compound, symmetry, system, method, remark, result, experimental value
cyclo-[CH2CH2CH2CHCH] on Si-terminated CoSi2(111), -, -, optB88-vdW//rev-vdW-DF2, the same calculation in rev-vdW-DF2 missed its lab check on binding energies, "harmonic ΔG_ads at 200 °C, 10 Pa 0.63 eV; harmonic ΔG_ads at 300 °C, 10 Pa 0.91 eV; harmonic ΔG_ads at 400 °C, 10 Pa 1.18 eV", -
gaseous HCN, -, name: hydrogen cyanide, ωB97X-D3(BJ), -, ZPE 0.451 eV, -
a-Si3N4 with 4.3 NH2/nm² and 4.3 NH/nm², -, "reaction N-H* + MoO2(acac)2 → N-MoO2(acac)* + Hacac (MoO2(acac)2 = bis(acetylacetonato)dioxomolybdenum) at a full inhibitor layer of acetic acid (bound by AcOH + NH2* → C2H3O2* + NH3; 4.3 per nm²), less one molecule per cell,, supercell area of 1.16 nm²", r2SCAN+rVV10, not checked against measurements; its edge-sharing tetrahedra may be unusually reactive; one patch of a glass that a learned potential made; the slab has a lower form, "transition-state energy referenced to the reactants at infinite separation 0.36 eV; transition-state destabilization by the inhibitor (positive if raised), inhibited minus uninhibited surface at their respective best sites 0.86 eV; energy change of reaction from isolated reactants to adsorbed products -0.62 eV; E(separated products) − E(separated reactants) -0.01 eV", -
the reaction CCCC* → CCC* + C* on Si-terminated MnP-type RhSi(011) (axes b < a < c), -, -, rev-vdW-DF2, -, length of the breaking C-C bond at the TS 2.24 angstrom; magnitude of the TS imaginary frequency with the slab atoms held fixed 192 cm^-1; net Bader charge on the adsorbate in the activated complex -3.07 e; ZPVE correction to the forward barrier height -0.06 eV, -
cubic diamond (C), -, interstitial titanium (Ti_i), HSE06, -, "shortest Ti–C separation, defect charge +2 1.72 angstrom; shortest Ti–C separation, defect charge +1 1.77 angstrom; shortest Ti–C separation, defect charge 0 1.79 angstrom; shortest Ti–C separation, defect charge -1 1.81 angstrom; shortest Ti–C separation, defect charge -2 1.79 angstrom", -
the reaction Hhfac* → hfac* + H* on Cu(111), -, "Hhfac: hexafluoroacetylacetone (enol), hfac: hexafluoroacetylacetonate", RPBE//rev-vdW-DF2, "the reactant is unbound in this method, so this means little", forward activation barrier from the adsorbed reactant 1.06 eV, -
tetragonal HfSiO4, I41/amd, "aluminum-for-silicon substitution (Al_Si), charge -1, atom: O with 1 Al at 1.72 Å and 2 Hf at 2.03 to 2.18 Å, 1.7 Å from the defect", HSE06 ΔSCF on r2SCAN geometries, such values missed their lab check, O 1s binding energy shift with respect to the pristine bulk -1.25 eV, -
pristine α-Al2O3(0001), -, "C atom (in C2H7OSi; bonded to 3 H and Si; one of 2 alike) of reacted SiMe3(OH) (split into C2H7OSi (on Al and O) and CH3 (on Al)), adsorbed at an areal density of 0.73/nm²", r2SCAN ΔSCF on r2SCAN+rVV10 geometries, "its lab check passed, but had no case like this; other products may be lower", C 1s XPS binding energy referred to the vacuum level of the surface before adsorption and calibrated to a single measured peak 289.49 eV, -
AlN(0001) with NH2 (θ = 3/4) and NH3 (θ = 1/4) coadsorbed on separate top-layer Al atoms, -, "surface N atom (bonded to 2 H and Al, and to B of the adsorbate; donating 2 H bonds to N; 0.1 Å above the adsorbate-free surface's top heavy atom) beside intact adsorbed BF3, adsorbed at an areal density of 1.00/nm²", r2SCAN on r2SCAN+rVV10 geometries, the slab has an unscreened polarization field, "ground-state QTAIM charge of N -1.74 e; net Bader charge of the core-ionized nitrogen atom, core-hole charge included -1.50 e", -
ZrNiH3, Cmcm, "r2SCAN structure, axes a < c < b", PBEsol + Boltzmann transport with a constant mean free path, not checked against measurements, "transverse orbital magnetoresistance Δρ/ρ at Bλ = 100 T nm (averaged over three axes) 0.59 %; transverse orbital magnetoresistance Δρ/ρ at Bλ = 1000 T nm (averaged over three axes) 21 %; orbital Δρ/ρ (B ∥ I, three-axis average, Bℓ = 100 T nm) 0.15 %; orbital Δρ/ρ (B ∥ I, three-axis average, Bℓ = 1000 T nm) 5.7 %", -
(110)-oriented tetragonal TaAl3 surface, I4/mmm, "outer planes as cut: Al2/AlTa/Al2/AlTa at depths of 0.0/1.4/2.7/4.1 Å, axes: 3.8 × 3.8 × 8.6 Å", optB88-vdW//rev-vdW-DF2, not checked against measurements, workfunction 4.02 eV, "TaAl3 (phase not stated): work function 3 eV (1500 K, approximate)"
HCl adsorbed on Rh(111) precovered with 6.0 I per nm², -, 1.01 nm² cell, optB88-vdW//rev-vdW-DF2, the same calculation in rev-vdW-DF2 missed its lab check on clean surfaces, E_ads (negative if bound) -0.45 eV, -
hexagonal SiC, P63mc, "B on C's site at the single Shockley stacking fault (3,1) on (0001), 4H, Zhdanov sequence running toward the Si face, q = -1, with respect to the same defect at the bulk cubic site on the polar fault's low-energy side", HSE06 on r2SCAN geometries (VASP), not checked against measurements; uncertain by about 0.005 eV from the potential step across the fault, "site energy ΔE in a cubic stacking environment, 0.9 Å from the centre of the planar defect towards the cation-terminated face -0.057 eV; site energy at 1.6 Å from the fault center toward the anion face (cubic stacking) 0.035 eV", -
the gas-phase dissociative electron attachment e⁻ + Ru(MeCp) → Ru + MeCp⁻, -, -, r2SCAN-D4//ωB97X-D3(BJ), not checked against measurements; an atom's spin-orbit lowering may be too small, thermodynamic threshold energy at 0 K 1.57 eV, -
aqueous-phase attack of the HF2⁻ ion that cleaves the Si–N bond of Si(NH2)(OH)2-NHSiH3 (a cluster representing silicon nitride), -, "3 additional explicit water molecules, 1 M etchant, associative mechanism", LC-ωPBE-D3(BJ)/SMD//B3LYP-D4, "this method missed its lab check; probably overstates the barrier, as another protonated group would leave first; ωB97M-V's Si-N barriers are far below those from measured etch rates", activation free energy at 25 °C (largest rise from the reactants or any earlier minimum) 57.9 kJ/mol; log10 of the Eyring rate constant per bond (s⁻¹) at 25 °C and 1 M etchant 2.6, -
cubic AlLi, Fd-3m, "randomly placed Li vacancies, concentration 12% on the lithium sublattice, 6.2 per 100 sites overall", r2SCAN on PBEsol geometries, -, "g(E_F), electronic density of states per atom at the Fermi level 0.13 states/(eV atom)", -